Sn3SeS5 in R3 / LDA / hole mass (harmonic mean over directions) 1.049 m_e
FNa3Te in Pm-3m, (001)-plane biaxial strain: -1.6% / HSE06 / lowest optical phonon at the zone centre (negative if imaginary) 109.9 cm⁻¹
barium zirconium tin oxide Ba2ZrSnO6 in Fm-3m / LDA / energy of formation -3.14 eV per atom
W2IrRu in P4/mmm / PBEsol / elastic Debye temperature 414.0 K